Crystal  Space group  System  Theory  Remark  Result
cubic cadmium telluride (CdTe)  F-43m  in tension along [111], other stresses relaxed  DFT (r2SCAN)  on a k-mesh that may miss the band edges  calculated band-gap energy at 0% tensile elongation 1.16 eV; calculated band-gap energy at 1% tensile elongation 1.12 eV; calculated band-gap energy at 2.5% tensile elongation 1.06 eV; calculated band-gap energy at 5% tensile elongation 0.94 eV; calculated band-gap energy at 7.5% tensile elongation 0.80 eV; calculated band-gap energy at 10% tensile elongation 0.66 eV
gas-phase reaction Ti(NMe2)3(OEt) → Ti(NMe2)3 + OEt  -  -  r2SCAN-D4//PBE0-D3(BJ)  not checked against measurements  DH_298 (bond dissociation enthalpy) 433.4 kJ/mol
amorphous Ga-Zn-O with Ga:Zn = 5:1  -  H atom (neighbours Ga at 1.68 Å (which has 4 O), Zn at 1.82 Å (4 O); nearest O at 2.50 and 2.60 Å) at an O vacancy holding one H (charge 0; as H on metal; the missing O was bonded to 2 Ga and 1 Zn; nearest metals Ga at 1.9 Å, Ga at 2.0 Å, Zn at 2.3 Å, Ga at 3.2 Å and Ga at 3.3 Å)  LAK on r2SCAN geometries  a learned potential made the glass; it may ionize in a larger cell; this form is never the stable one in HSE06  spin-up minus spin-down s-electron count in the atomic PAW sphere 0.020 electrons
amorphous InGaZnO4  -  H atom (of a hydroxyl; nearest O at 1.042 and 1.43 Å; its O has Ga at 1.84 Å (which has 4 O), In at 2.12 Å (5 O)) at interstitial H (charge +1; as a hydroxyl; nearest metals Ga at 2.3 Å, In at 2.7 Å, In at 2.8 Å, Ga at 2.8 Å and In at 3.0 Å)  LAK on r2SCAN geometries  such values missed their lab check, which had only other elements; a learned potential made the glass  ²H NMR quadrupolar coupling parameter C_Q 0.112 MHz; electric field gradient asymmetry parameter 0.16
amorphous Al2O3 with 7.2 F per nm²  -  etch step *AlF2 + *O + HF(g) + HF(g) → *AlF2-F + *O-H + HF(g) (HF splitting its H-F bond over AlF2 and O, with a second HF as the proton's relay), at a site with one Al that starts bonded to F at 1.65, F at 1.72, O at 1.79 and O at 1.82 Å, 1.11 nm² cell  HSE06-D3(BJ)//r2SCAN+rVV10  one patch of a glass that a learned potential made; one site of one small amorphous model; the surface is metastable, as it has a lower form  calculated electronic band gap of the thin slab prior to the step, with surface states included 5.53 eV; highest occupied orbital energy of the initial slab on the absolute vacuum scale -9.30 eV; position of the slab's lowest empty level prior to reaction, with the vacuum level set to zero -3.77 eV; calculated band gap of the thin slab at the transition state, including surface states 5.49 eV
crystalline SiO2 in the α-cristobalite form, (101) face, with 4.9 F atoms/nm²  -  etch step (*O)3SiF + F(g) → (*O)2SiF2 + *O• (F• breaking the Si-O back bond, from the Si side), 1.63 nm² cell  ωB97M-V//r2SCAN+rVV10  r2SCAN+rVV10 missed its lab check on barriers; a barrierless path may exist; semilocal DFT tends to lower or remove radicals' barriers  activation barrier relative to the adsorbed state 0.17 eV; ΔE_TS (relative to the separated reactants) 0.04 eV; backward reaction barrier 0.86 eV; overall barrier (largest rise from any state to a later one) 0.17 eV
amorphous In-Ga-Zn-O (In:Ga:Zn = 2:3:1)  -  O atom (bonded to 2 Ga and 2 Zn; 2.42 Å from the defect) at interstitial H (charge +1; as a hydroxyl; nearest metals Ga at 2.4 Å, In at 2.4 Å, Zn at 2.5 Å, Ga at 2.6 Å and Ga at 2.9 Å)  HSE06 on r2SCAN geometries  such values missed their lab check; a learned potential made the glass  nuclear quadrupole coupling constant C_Q of ¹⁷O -2.83 MHz
NH2/NH3-terminated AlN(0001), with NH2 on 3/4 and NH3 on 1/4 of the topmost Al atoms  -  butanethiol adsorbed, 1.00 nm² cell  r2SCAN+rVV10  not checked against measurements; the polar slab has an unscreened field  non-dissociative adsorption energy (negative if bound) -0.55 eV
diamond (C)  -  hydrogen substitutional, charge +1, H relaxed off the site, no free-carrier scattering  PBEsol (partly with r2SCAN force constants) + T-matrix and Boltzmann transport  the same calculation in r2SCAN missed its lab check on dopants that give free carriers; from a small supercell, whose images affect the defect strongly  defect concentration for a 10% reduction in lattice thermal conductivity at room temperature 2e+18 cm⁻³; defect concentration for a 50% reduction in lattice thermal conductivity at room temperature 2.7e+19 cm⁻³
gas-phase unimolecular decomposition of the SnH3(OH) cation to the SnH3 cation and neutral OH  -  -  ωB97M-V//ωB97X-D3(BJ)  not checked against measurements  0 K dissociation energy 1.15 eV
bare β-Si3N4(0001)  -  reaction MeOH → OMe* + H* (dissociative adsorption), 1.50 nm² cell  r2SCAN+rVV10  not checked against measurements  energy change on reactant adsorption (adsorbed minus separated) -1.74 eV; reaction energy ΔE (separated reactants → product) -3.51 eV; reaction energy (from the separated reactants to the product, at the best site found) -4.01 eV
2H-WSe2  -  zinc interstitial  DD-RSH-CAM  a lower state may be missing; this method missed its lab check on levels  zero-phonon line for hole capture in charge state 0 0.88 eV; Franck-Condon shift d_FC for capture of a hole by a center of charge 0 0.02 eV; emission peak energy for radiative hole capture in charge state 0 0.85 eV; emission FWHM at room temperature for hole capture in charge state 0 0.08 eV
zinc-blende SiGe  F-43m  B on Ge's site next to a vacancy of Si, an ordered alloy, charge +1  DFT (r2SCAN)  such values missed their lab check; one k-point can split like atoms by about 0.3 eV  initial-state Ge 2p core-level binding energy shift relative to the pristine crystal, averaged over 2 atoms at 3.2 Å from the defect center (lower value of 2 inequivalent site types at that distance) 0.64 eV; initial-state Ge 2p core-level binding energy shift relative to the pristine crystal for an atom 3.2 Å from the defect center (higher value of 2 inequivalent site types at that distance) 0.89 eV; Ge 2p ΔBE (initial state, defective minus perfect crystal, 3-atom average at 4.7 Å from the defect center) 0.17 eV
α-GaN  -  fluorine replacing nitrogen, charge +2, no free-carrier scattering, 1e20 defects/cm³, averaged over directions  HSE06 (partly with r2SCAN force constants) + T-matrix and Boltzmann transport  the same calculation in r2SCAN missed its lab check on dopants that give free carriers; the defect's scattering is probably a little low  lattice thermal conductivity (T = 300 K, boundary mean free path Λ_b = 20 nm) 15.7 W/(m·K); lattice thermal conductivity (T = 300 K, boundary mean free path Λ_b = 100 nm) 31.7 W/(m·K); lattice thermal conductivity (T = 300 K, boundary mean free path Λ_b = 1000 nm) 59.6 W/(m·K)
phosphosilicate glass with one P to eight Si (modelled as Si32P4O74)  -  reaction Si-O + NH3 → Si-NH2 + H-O of one molecule with one Si-O bond, lowest found in a search over such bonds  rev-vdW-DF2 on r2SCAN+rVV10 geometries  barely checked against measurements; the glass is a bond-switching model; probably about 0.2 eV too low, to judge by coupled cluster on molecules; a higher saddle may lie on the way  energy of the activated complex relative to the free gas and the bare glass 0.43 eV
amorphous HfO2 with 6.7 OH per nm²  -  C atom (bonded to 3 H and N; one of 2 alike) of intact adsorbed 1,3-dimethylimidazol-2-ylidene, coverage 0.84 per nm²  PBEsol ΔSCF on r2SCAN+rVV10 geometries  its lab check passed, but had no case like this; one small patch, and a learned potential made the glass  binding energy E_b of the carbon 1s level with respect to the vacuum level of the surface without adsorbates (calibrated to one measured line) 290.87 eV
reaction Ru(EtCp)(dmpd)* → Ru(CH3C(CH)CHC(CH2)CH3)(EtCp)* + H* on Ru(0001) precovered with 10.1 H per nm²  -  1.59 nm² cell, dmpd: 2,4-dimethylpentadienyl  harmonic transition-state theory on optB88-vdW//rev-vdW-DF2  the same calculation in rev-vdW-DF2 missed its lab check on clean surfaces' barriers; the search may have missed a lower arrangement of the layer; may be too fast, as any rise to the separated fragments isn't counted  log10 of the forward rate constant in s⁻¹ at 200 °C 5.5; log10 of the forward rate constant in s⁻¹ at 300 °C 6.8; log10 of the forward rate constant in s⁻¹ at 400 °C 7.8
wurtzite-type GaN with zinc substituted on 8.33% and germanium on 8.33% of the cation sites  -  stress-free, one quasi-random Ga40Zn4Ge4N48 cell  DFT (LDA)  not checked against measurements  k_t^2 1.6 %
Mo native oxide, modeled as a-MoO3 with 4.1 OH/nm²  -  reaction [C2H3O2]* + Hf(NMe2)4 → NMe2* + [C2H3O2]Hf(NMe2)3* (Hf(NMe2)4 = tetrakis(dimethylamido)hafnium) at a full inhibitor layer of acetic acid (bound by AcOH + OH* → C2H3O2* + H2O; 4.1 per nm²), less one molecule per cell,, 1.46 nm² cell  optB88-vdW//r2SCAN+rVV10  not checked against measurements; a structure isn't fully relaxed; from a constrained structure, not a true saddle; one patch of a glass that a learned potential made; the reference layer relaxed to a lower form  saddle-point energy relative to the isolated reactants -1.50 eV
substitutional Si on one Al site 5.4 Å below the Al-terminated Al3Ti(110) surface  -  -  rev-vdW-DF2  -  Si z-coordinate relative to the top atoms of the clean slab (positive towards vacuum) -5.38 Å; off-center displacement of Si 0.02 Å; shortest Si–Al distance 2.67 Å; shortest Si–Ti distance 2.80 Å; atoms-in-molecules (AIM) charge of silicon -1.58 e; greatest distance moved by a host atom 0.05 Å
H interstitial in 2:1:3 (In:Ga:Zn) amorphous In-Ga-Zn oxide  -  charge +1, as a hydroxyl whose O is bonded to Zn at 1.97 Å, Zn at 1.97 Å, Zn at 2.10 Å, with the next O 1.89 Å from H  DFT (r2SCAN)  a learned potential made the glass; this method's wavenumbers just missed their lab check  O-H stretching mode frequency (harmonic) 3353 cm^-1; d(O–H) 0.986 Å; net charge on H by Bader partitioning 0.62 e
Si(nPr)(OMe)3 adsorbed on Si(100)-(2×1), with one Cl on each dimer atom  -  coverage 0.42 per nm², intact  RPBE-D3//r2SCAN+rVV10  not checked against measurements  E_ads (negative for stable adsorption) -0.45 eV
bare C-type (bixbyite) In2O3(111)  -  etch step CHF3(g) → CHF2 (on 1 O) + F (on 2 In) (CHF3 breaking its C-F bond), 1.78 nm² cell  r2SCAN+rVV10  -  calculated electronic band gap of the thin slab prior to the step, with surface states included 1.39 eV; calculated band gap of the thin slab at the transition state, including surface states 1.40 eV; calculated post-reaction thin-slab bandgap (products adsorbed, surface states included) 1.41 eV
amorphous In-Ga-Zn oxide (In:Ga:Zn = 4:2:3)  -  O atom (bonded to 3 In and 1 Zn; 2.89 Å from the defect) at an O vacancy holding one H (charge +1; as H on metal; the missing O was bonded to 1 In, 1 Ga and 1 Zn; nearest metals Ga at 1.8 Å, In at 2.1 Å, Zn at 2.4 Å, In at 3.2 Å and Zn at 3.3 Å)  HSE06 on r2SCAN geometries  such values missed their lab check; a learned potential made the glass  nuclear quadrupole coupling constant C_Q of ¹⁷O -1.42 MHz